First-principles data

Q: What does DFT-r2SCAN give for tetragonal Y$_5$MgRh$_4$ intermetallic (P4/mmm, No. 123)?
A: The worst-axis ρ$_{0λ}$ is 22.3 ×10⁻¹⁶ Ω m².

Q: What does DFT-r2SCAN give for rhombohedral Sc$_4$OsCu$_2$Ga intermetallic (R-3m, No. 166)?
A: The worst-axis ρ$_{0λ}$ is 18.5 ×10⁻¹⁶ Ω m².

Task: estimate the DFT-r2SCAN result for orthorhombic Ni$_2$InSn$_2$ intermetallic (Pmmn, No. 59).
Answer: worst-axis ρ$_{0λ}$ 29.6 ×10⁻¹⁶ Ω m²

Task: estimate the DFT-r2SCAN result for MgPd3Al6 (P21/m).
Answer: worst-axis ρ$_{0λ}$ 35.7 ×10⁻¹⁶ Ω m²